ThSe2 (P4/nmm) by GGA-PBEsol → crystallographic density Dx 8.572 g/cm³, mean nearest-neighbour (NN) spacing 2.923 Å, lattice parameter along the a axis 4.457 Å, unit-cell parameter c 7.606 Å, average distance from the Th site to its 9 nearest neighbors 3.079 Å; vs expt.: ThSe2 (Pnma): density 8.5 g/cm³
orthorhombic ordered Cd₀.₂Hg₀.₈S₀.₄Se₀.₆ (Imm2, no. 44) by PET-MAD-S 1.6 (machine-learned potential) → volume 28.1 Å³ per atom
tetragonal Cs₂TeCl₄Br₂ (I4/mmm, no. 139) by optB88-vdW → volume 33.6 Å³ per atom
tetragonal In₂Al₃As₄Bi (I4̄m2, no. 119) by r2SCAN meta-GGA → mh* (harmonic average over directions) 0.130 m_0
cubic Nb₆GaSn (Pm3̄, no. 200) by MS2 → electronic density of states near the Fermi level (within about 0.2 eV) 1.497 states/eV per atom
rhombohedral RbBrCl₂ (R3̄m, no. 166), under biaxial strain of +2% in the (0001) plane by DFT-LDA → strain energy 3.320 meV/atom, mean in-plane stress σ∥ (positive = tensile) 0.885 GPa
rhombohedral ordered CoPSe₀.₇₅S₀.₂₅ (R3, no. 146), under biaxial strain of +3% in the (112̄0) plane by r2SCAN meta-GGA → volume 14.8 Å³ per atom
monoclinic Rb₂SnPbAsBi (Pm, no. 6) by GGA-PBEsol (remark: doubtful: the gap is so narrow that the bands may be crossed or inverted) → theoretical Eg 0.14 eV
AgBiSiSe4 (I-4) by r2SCAN-L → mh* (harmonic average over directions) 0.513 m_0
tetragonal Zr₄RuCo (I422, no. 97) by WC → electronic density of states near the Fermi level (within about 0.2 eV) 0.988 states/eV per atom
rhombohedral Ge₂S₃H₂ (R3̄, no. 148) by rev-vdW-DF2 → volume 20.5 Å³ per atom
triclinic C₁₄H₁₂CoN₂O₁₀ (P1̄, no. 2), at 4 GPa by mTASK → net magnetization 0.08 μB/atom
Ti6InGaN2 (P4/mmm) by r2SCAN meta-GGA (remark: doubtful: the average over energy may be far from the value at the Fermi level itself, and can even change the other way) → electronic density of states near the Fermi level (within about 0.2 eV) 0.929 states/eV per atom
monoclinic ZrTi₂GeO₈ (Cm, no. 8), at 5 GPa by GLLB-SC (remark: doubtful) → mh* (harmonic average over directions) 5.006 m_0
tetragonal Pd₁₂NiSn₃ (P4/mmm, no. 123) by GGA-PBEsol → lattice parameter along the a axis 3.960 Å, unit-cell parameter c 15.48 Å, crystallographic density Dx 11.57 g/cm³, mean nearest-neighbour (NN) spacing 2.749 Å
AgHF2 (P63/mmc) by r2SCAN meta-GGA → bulk modulus B 45 GPa
rhombohedral Sc₈AsP₃S₄ (R3̄m, no. 166) by HSE06 hybrid DFT → electronic density of states near the Fermi level (within about 0.4 eV) 0.299 states/eV per atom
hexagonal ScFeSb (P6₃mc, no. 186), ferromagnetic (112̄0) planes stacked antiferromagnetically by SOGGA → net magnetization 0.00 μB/atom
SrLaFeSnO6 (Pc) by r2SCAN meta-GGA (remark: not the ground state) → volume 12.8 Å³ per atom
MgCd2Hg2Te5 (C2/m) by r2SCAN meta-GGA → volume 28.2 Å³ per atom
hexagonal ordered InSb₀.₅As₀.₅ (P6̄m2, no. 187), at 3 GPa by r2SCAN meta-GGA → electronic density of states near the Fermi level (within about 0.4 eV) 0.393 states/eV per atom
orthorhombic LuVO₃ (Pnma, no. 62), at 10 GPa by HSE06 hybrid DFT → net magnetization 0.40 μB/atom
orthorhombic Ag₂In₂GaSn₃ (C222, no. 21) by PBEsol+D3(BJ) (remark: doubtful) → electronic density of states near the Fermi level (within about 0.2 eV) 0.347 states/eV per atom
trigonal ordered Sn₂CdS₀.₅Te₂.₅ (P3m1, no. 156) by MACE-MPA-0 (machine-learned potential) → volume 30.1 Å³ per atom